{"compound": "Al3PSbAs", "space_group": "Pmm2, orthorhombic", "system": "2:2 superlattice", "method": "GGA-PBEsol", "m_h* (harmonic average over directions) [m0]": 0.468}
{"compound": "CsLaHfZrO6", "space_group": "Cm, monoclinic", "system": "1:1 superlattice", "method": "GGA-PBE", "m_h* (harmonic average over directions) [m0]": 1.487}
{"compound": "ordered AlAs0.5P0.5", "space_group": "R3m, rhombohedral", "system": "1:1 superlattice", "method": "GGA-PBEsol", "m_h* (harmonic average over directions) [m0]": 0.278, "shear modulus (VRH average) [GPa]": 42.50, "polycrystalline Young's modulus (Hill) [GPa]": 108.2, "Poisson's ratio (Voigt–Reuss–Hill average)": 0.273, "empirical-model Hv [GPa]": 6.417, "longitudinal sound velocity v_l (polycrystalline) [km/s]": 6.660}
{"compound": "ordered Mg0.5Zn0.5S0.75Se0.25", "space_group": "Cm, monoclinic", "system": "4:4 superlattice", "method": "GGA-PBE", "remark": "doubtful", "m_h* (harmonic average over directions) [m0]": 0.549}
{"compound": "InBN2", "space_group": "P3m1, trigonal", "method": "SCAN", "m_h* (harmonic average over directions) [m0]": 0.410}
{"compound": "AlN", "space_group": "F-43m", "method": "PBEsol+D3(BJ)", "m_h* (harmonic average over directions) [m0]": 0.699}
{"compound": "Al3P2As", "space_group": "Cm, monoclinic", "method": "PBEsol+D3(BJ)", "m_h* (harmonic average over directions) [m0]": 0.369}
{"compound": "ordered Sn0.5Ge0.5Se0.5Te0.25S0.25", "space_group": "Pm, monoclinic", "system": "2:2 superlattice", "method": "r2SCAN+rVV10", "m_h* (harmonic average over directions) [m0]": 0.464}
{"compound": "cubic perovskite MgAgF3", "method": "GGA-PBE", "remark": "doubtful", "m_h* (harmonic average over directions) [m0]": 2.574}
{"compound": "ordered Mg0.5Zn0.5O", "space_group": "Pmc21, orthorhombic", "method": "GGA-PBEsol", "remark": "doubtful", "m_h* (harmonic average over directions) [m0]": 0.936}
{"compound": "AsSI", "space_group": "Pnma, orthorhombic", "method": "rev-vdW-DF2", "m_h* (harmonic average over directions) [m0]": 0.509}
{"compound": "WMoSe2S2", "space_group": "P-6m2", "system": "2 + 2 superlattice", "method": "GGA-PBE", "m_h* (harmonic average over directions) [m0]": 0.750}